With r2SCAN+U+rVV10, we obtain for copper selenite in C2/m a Cu 3d electron count per atom (filled states) of 9.2, a VBM-referenced center of mass of the occupied Cu 3d partial DOS of -3.55 eV, a Se 4p electron count per atom (filled states) of 2.1, a VBM-referenced center of mass of the occupied Se 4p partial DOS of -5.21 eV, an O 2p electron count per atom (filled states) of 5.0 and a VBM-referenced center of mass of the occupied O 2p partial DOS of -3.31 eV.
Calculations on Ag₂Zn₃Ga₃ in C2/m with r2SCAN yield an unscreened plasma energy of the conduction electrons of 6.96 eV, a lowest principal unscreened plasma frequency of 5.48 eV, a lowest plasmon energy ħω_pl of 12.12 eV, a localised surface plasmon Q factor (−ε1/ε2) for 633 nm light of 0.48, a solar absorptivity of the opaque material of 22 % and a light transmittance τv of a 10 nm layer of 11 %.
Calculations on Tl₂PtU₃O₁₂ in R3̄m with r2SCAN yield an energy above the convex hull of 65 meV atom⁻¹, a crystal binding energy relative to isolated atoms of 5.75 eV/atom, a crystallographic density Dx of 7.74 g/cm3 and a formation energy with SOC of -2.429 eV/atom.
Calculations on C₁₀H₁₀N₁₂NiO₂ in P2₁/c with r2SCAN+rVV10 yield a m(Ni) of 1.65 μB.
With r2SCAN, we obtain for MgSnP₁₄ in Pnma a crystal binding energy relative to isolated atoms of 3.41 eV/atom, a crystallographic density Dx of 2.66 g/cm3 and a formation energy with SOC of -0.135 eV/atom.
With r2SCAN, we obtain for HfNiCuSi2 in I-4m2 an ε2^inter(0.5 eV) of 88, an ε2^inter(0.75 eV) of 31, an ε2^inter(1 eV) of 17, an ε2^inter(1.25 eV) of 15, an ε2^inter(1.5 eV) of 17 and an ε2^inter(2 eV) of 21.
With r2SCAN+U, we obtain for LiCo8O16 in P1 a spin splitting between the valence band edges of 0.08 eV and an E_CBM(opposite spin) − E_CBM of 0.09 eV.
With r2SCAN, we obtain for Ac₂Ge₂O₇ in P1 a mean net atomic charge of Ac from Bader analysis of 2.37 e, a mean net atomic charge of Ge from Bader analysis of 2.43 e and a mean net atomic charge of O from Bader analysis of -1.37 e.